Computed values

GeMnO4Pb (space group No. 62) by r2SCAN+U+rVV10 → formation energy per atom -1.77 eV per atom
(1 1 0) CFe2Mo3 surface (space group No. 213) by r2SCAN → γ_surf 2.69 J/m²